[vdW-DF-C09] Ge2O8SnZr (C222): excess enthalpy over a mechanical mixture of I-4m2 SnGeO4 and I-4m2 ZrGeO4 = 5.013 meV per atom